| crystal | symmetry | system | functional | DOS within ~0.4 eV of E_F [states/eV per atom] |
|---|---|---|---|---|
| KNa₃In₂Al₂ | P-4m2, no. 115 | Tl at the In position (site 2 of 2), 1 in 8 | DFT (PBEsol) | 0.227 |